r²SCAN+rVV10 predicts that PbPtSe<sub>3</sub> in Pnma has a calculated bandgap of 0.22 eV.
r²SCAN+rVV10 predicts that the (110) face of tetragonal SrTiO<sub>3</sub> in I4/mcm has a γ<sub>surf</sub> of 1.64 J/m^2.
r²SCAN predicts that Mg<sub>2</sub>IrAg in P4/mmm has a bulk modulus of 97 GPa.
Boltzmann transport with scattering in proportion to the density of states (r²SCAN's bands fitted to HSE06's, with spin-orbit coupling) gives Cu4ZrSe4 in P-43m (temperature: 300, bands: hse06, doping: 19) a S (n<sub>e</sub> = 10¹⁹ cm⁻³, T = 300 K, τ⁻¹ ∝ DOS) of -253 μV/K and a thermoelectric power for 10¹⁹ holes/cm³ at room temperature in the DOS scattering model of 476 μV/K.
r²SCAN+rVV10 gives the (101) face of defect chalcopyrite ZnGa<sub>2</sub>Se<sub>4</sub> in I-4 (alt. termination) a γ<sub>surf</sub> of 0.72 J/m^2.
r²SCAN+DMFT at 600 K with no U on the anions gives NbV<sub>3</sub>O<sub>6</sub> in R3 (double counting: following, bands: r2scan, kelvin: 600, wavelength: 633) a reflectivity at 633 nm (DMFT) of 21 %, an α<sub>DMFT</sub>(λ = 633 nm) of 13.0 per μm, a DMFT absorption onset (α = 5 μm⁻¹) in the insulating state of 1.1 eV and a solar-weighted absorptance of a 200 nm layer from dynamical mean-field theory of 82 %.
r²SCAN gives Ba<sub>2</sub>In<sub>2</sub>BrF<sub>3</sub> in Cmcm a crystal density of 5.06 g/cm³, a decomposition energy (negative if stable) of 71 meV per atom, an atomisation energy per atom of 4.39 eV/atom and a N(E<sub>F</sub>) of 0.14 per eV per atom.
HSE06 gives MnSnN<sub>2</sub> in Pna2<sub>1</sub> a max. atomic moment of 4.04 Bohr magnetons, a spontaneous magnetization of 0.00 T and an energetic preference for ferromagnetism over the lowest-lying alternative ordering of -111 meV per magnetic atom.